Calculated properties

With HSE06@PBE, we obtain for a two-dimensional crystal of PtSnS4 (ε_biax = +1% in plane) an ionization energy of 6.80 eV.
Calculations on a sheet of Hf4SeS7 with DFT-PBEsol yield an ionization energy of 6.16 eV.